First-principles data

DFT (PBEsol) gives PdIn (Pm$\bar{3}$m) a room-temperature resistivity of 12.5 uOhm cm.

AM05 predicts that ScAgSe2 (P-3m1) (+1.5% biaxial strain in the (0001) plane, other dimensions held) has an effective mass of electrons of 0.52 m_e.